Simulation summary

r²SCAN molecular dynamics run on initially clean Cu(111) surface with Br at a coverage of 1.5 × 10¹⁴ cm⁻², recoil ejection of CuBr from the surface, kick along the outward normal to the group CuBr as a whole with ligands that it shared with its neighbours, which has 9 Cu-Cu and 2 Br-Cu bonds to the surface and whose Cu lies 2.02 Å below the highest atom, 0.66 nm² cell at 0 K, one trajectory after a recoil of 5.29 eV finished: normal component of the CuBr kinetic energy after 21.85 fs = 4.64 eV, normal component of the CuBr kinetic energy after 43.33 fs = 3.80 eV, normal component of the CuBr kinetic energy after 65.67 fs = 2.99 eV, normal component of the CuBr kinetic energy after 90.84 fs = 2.22 eV, normal component of the CuBr kinetic energy after 120.77 fs = 1.55 eV, normal component of the CuBr kinetic energy after 163.38 fs = 0.91 eV